First-principles data

compound  system  theory  remark  quadrupole coupling C_Q of ⁶⁷Zn [MHz]
a-InGaZnO₄ at a low density of 5.53 g/cm³  Zn atom (bonded to 3 O and 1 H; to 4 O without the defect; 1.78 Å from the defect) at an O vacancy holding two H (charge 0; as two H on metals; the missing O was bonded to 2 In, 1 Ga and 1 Zn; nearest metals Ga at 1.7 Å, Zn at 2.1 Å, In at 2.5 Å, In at 2.8 Å and Ga at 2.9 Å)  HSE06 on r2SCAN geometries  such values missed their lab check; a learned potential made the glass; the sign means little, as η is near 1  25.0